Calculated properties

## K2NiF4-type Ca2SiO4 in I4/mmm, Sn substituting for Si, 1 in 9
DFT-PBEsol results
substitution energy: 4.95 eV